Calculated properties

Within PBEsol, FePd₆Au₅ (Cmmm) is found to have a polycrystalline P-wave velocity of 4.118 km/s, a S-wave velocity of the polycrystalline material of 1.820 km/s and a θD from elastic constants of 246.0 K.

Ba₂P (Fd3̄m) was studied in PET-OMAD-S (machine-learned potential), where its polycrystalline P-wave velocity equals 4.136 km/s, its S-wave velocity of the polycrystalline material equals 2.610 km/s and its θD from elastic constants equals 237.3 K.